First-principles data

## Y3PdTe2 [C2/m]
r2SCAN+rVV10 results
states at the Fermi level: 0.56 per eV per atom